Simulation summary

compound; symmetry; theory; result
BaAuGe; P213; r2SCAN; atomic volume 27.9 Å3/atom
La2O2(CO3); C2/c; r2SCAN; "effective mass of electrons along the crystallographic a axis 1.1 mₑ; electron mass parallel to the b-axis 1.1 mₑ; out-of-plane (⊥ ab) electron effective mass m* 5.0 mₑ"